Simulation summary

Within HSE06 + transition-state theory with r²SCAN prefactors, V_O defect in amorphous In-Zn oxide, In/Zn = 1/3 (averaged over samples) (remark: a learned potential made the glass; not checked against measurements) is found to have an Arrhenius E_a of defect diffusivity D, charge +2, 100–400 °C of 1.27 eV. Within HSE06 (relaxed in HSE06) + transition-state theory with r²SCAN prefactors, interstitial H in amorphous In-Ga-Zn oxide (In:Ga:Zn = 3:1:2) (168-atom sample no. 1) (remark: a learned potential made the glass; the activation energy is too high, to judge by measurements) is found to have an Arrhenius E_a of defect diffusivity D, charge +1, 100–400 °C of 0.93 eV and a log₁₀(D₀ / cm² s⁻¹) for charge state +1, 100–400 °C of -2.5. vacant O site in amorphous In–Ga–Zn oxide (In:Ga:Zn = 5:1:6) (averaged over samples) was studied in DD-PBE0 + transition-state theory with r²SCAN prefactors (remark: a learned potential made the glass; not checked against measurements), where its Arrhenius E_a of defect diffusivity D, charge +2, 100–400 °C equals 1.24 eV. interstitial H in non-crystalline In-Ga oxide of metal ratio In:Ga = 1:2 (simulation cell of 180 atoms, sample ID 8) was studied in HSE06 + transition-state theory with r²SCAN prefactors (remark: a learned potential made the glass; the activation energy is too high, to judge by measurements), where its Arrhenius E_a of defect diffusivity D, charge +1, 100–400 °C equals 1.68 eV and its log₁₀(D₀ / cm² s⁻¹) for charge state +1, 100–400 °C equals -0.8. Within HSE06 + transition-state theory with r²SCAN prefactors, an O vacancy in amorphous InGaZnO4 (168-atom sample no. 7) (remark: a learned potential made the glass; not checked against measurements; corrected for the glass's own relaxation) is found to have an Arrhenius E_a of defect diffusivity D, charge +2, 100–400 °C of 1.48 eV and a log₁₀(D₀ / cm² s⁻¹) for charge state +2, 100–400 °C of -0.5. Within HSE06 + transition-state theory with r²SCAN prefactors, vacant O site in amorphous In–Ga–Zn oxide (In:Ga:Zn = 4:1:1) (simulation cell of 174 atoms, sample ID 4) (remark: a learned potential made the glass; not checked against measurements; corrected for the glass's own relaxation) is found to have an Arrhenius E_a of defect diffusivity D, charge +2, 100–400 °C of 1.56 eV and a log₁₀(D₀ / cm² s⁻¹) for charge state +2, 100–400 °C of 0.0. V_O defect in amorphous In-Zn oxide, In/Zn = 2/1 (simulation cell of 168 atoms, sample ID 5) was studied in HISS + transition-state theory with r²SCAN prefactors (remark: a learned potential made the glass; not checked against measurements; corrected for the glass's own relaxation), where its Arrhenius E_a of defect diffusivity D, charge +2, 100–400 °C equals 1.16 eV and its log₁₀(D₀ / cm² s⁻¹) for charge state +2, 100–400 °C equals -0.7. interstitial H in non-crystalline In-Ga oxide of metal ratio In:Ga = 2:1 (simulation cell of 180 atoms, sample ID 3) was studied in HISS + transition-state theory with r²SCAN prefactors (remark: a learned potential made the glass; the activation energy is too high, to judge by measurements), where its Arrhenius E_a of defect diffusivity D, charge +1, 100–400 °C equals 1.55 eV and its log₁₀(D₀ / cm² s⁻¹) for charge state +1, 100–400 °C equals -0.8. Within HSE06 + transition-state theory with r²SCAN prefactors, amorphous indium gallium zinc oxide (In:Ga:Zn = 3:2:1 in atomic ratio) with interstitial hydrogen (simulation cell of 174 atoms, sample ID 6) (remark: a learned potential made the glass; the activation energy is too high, to judge by measurements) is found to have an Arrhenius E_a of defect diffusivity D, charge +1, 100–400 °C of 1.22 eV and a log₁₀(D₀ / cm² s⁻¹) for charge state +1, 100–400 °C of -1.5. H at an interstitial site in a-Ga2O3 (simulation cell of 180 atoms, sample ID 4) was studied in r²SCAN + transition-state theory (remark: a learned potential made the glass; the activation energy is too high, to judge by measurements), where its Arrhenius E_a of defect diffusivity D, charge +1, 100–400 °C equals 1.06 eV and its log₁₀(D₀ / cm² s⁻¹) for charge state +1, 100–400 °C equals -2.2. Within DD-PBE0 + transition-state theory with r²SCAN prefactors, vacant O site in amorphous In–Ga–Zn oxide (In:Ga:Zn = 1:2:1) (simulation cell of 171 atoms, sample ID 2) (remark: a learned potential made the glass; not checked against measurements; corrected for the glass's own relaxation) is found to have an Arrhenius E_a of defect diffusivity D, charge +2, 100–400 °C of 1.16 eV and a log₁₀(D₀ / cm² s⁻¹) for charge state +2, 100–400 °C of -3.1. Within HSE06 (relaxed in HSE06) + transition-state theory with r²SCAN prefactors, amorphous indium gallium zinc oxide (In:Ga:Zn = 1:4:1 in atomic ratio) with interstitial hydrogen (simulation cell of 174 atoms, sample ID 8) (remark: a learned potential made the glass; the activation energy is too high, to judge by measurements) is found to have an Arrhenius E_a of defect diffusivity D, charge +1, 100–400 °C of 1.46 eV and a log₁₀(D₀ / cm² s⁻¹) for charge state +1, 100–400 °C of -0.3.